Within HSE06 hybrid DFT, GaLaTe₂ [Pmc2₁, No. 26] is found to have a calculated band gap of 1.2 eV. Within AM05, SnNb₂ [Fmmm, No. 69] is found to have a calculated band gap of 0.0 eV. Zr₂CAs [P6₃/mmc, No. 194] (on the lattice of Ti2CAs) was studied in LAK, where its calculated band gap equals 0.0 eV. Within HISS, BiLu₂AsO₈ [C2, No. 5] is found to have a calculated band gap of 4.0 eV. Within r2SCAN meta-GGA, ordered AlP₀.₅As₀.₅ [P4̄m2, No. 115] (+1.2% uniaxial strain along [001]) is found to have a calculated band gap of 1.5 eV. Within DFT-LDA, ordered Cs₀.₅Rb₀.₅Cd₀.₅Zn₀.₅F₃ [F4̄3m, No. 216] is found to have a calculated band gap of 3.2 eV. InGaAl3P5 [Imm2] (-0.5% biaxial strain in the (001) plane) was studied in rMS-RPBEl, where its calculated band gap equals 1.8 eV. Within HSE06 hybrid DFT, InBa₂AsO₆ [Fm3̄m, No. 225] is found to have a calculated band gap of 1.8 eV.